wurtzite GaN in P63mc, Ge on Ga's site next to Li on Ga's site, charge 0, spin 1/2, about Cs symmetry, nucleus: N with 3 Ga at 1.94 Å, with the most spin
functional: r²SCAN on HSE06 geometries
remark: in a test radical the isotropic part was over 25% off the all-electron value
isotropic part of the nitrogen-14 hyperfine tensor: 50.0 MHz
dipolar hyperfine coupling T of ¹⁴N (A∥ = A_iso + 2T): 33.9 MHz

wurtzite aluminum nitride, strontium atom occupying an aluminum lattice site, charge +2, spin 3/2, about Cs symmetry, nucleus: N with 3 Al at 1.90 to 1.94 Å and 1 Sr at 2.30 Å, with the most spin, mean of 3 alike
functional: hybrid DFT (HSE06)
remark: the ground state is unsure
isotropic part of the nitrogen-14 hyperfine tensor: 8.04 MHz
dipolar hyperfine coupling T of ¹⁴N (A∥ = A_iso + 2T): 11.9 MHz
¹⁴N nuclear quadrupole coupling constant: 5.05 MHz
EFG asymmetry parameter η: 0.02
Voronoi spin population of the atom: 0.751 electrons
s-projected spin magnetization within the atom's PAW sphere: 0.018 electrons